rev-vdW-DF2 predicts that Ir(CH2CHCH)_ads → Ir_ads + CH2CHCH_ads on iridium (111) (remark: the saddle has no imaginary mode on a rigid slab) has a length of the breaking Ir-C bond in the transition state of 2.78 Å, a q_Bader(ads) at the TS of -0.34 e and a zero-point energy correction to the forward activation energy of -0.03 eV.

rev-vdW-DF2 gives the surface reaction Ir(CH2CHCH2)(CO)2(a) → Ir(CO)2(a) + CH2CHCH2(a) over Si-terminated IrSi(011) (axes b < a < c) a length of the breaking Ir-C bond in the transition state of 2.90 Å, a modulus of the imaginary harmonic frequency of the transition structure on a rigid slab of 50 cm-1, a q_Bader(ads) at the TS of -1.04 e and a zero-point energy correction to the forward activation energy of -0.02 eV.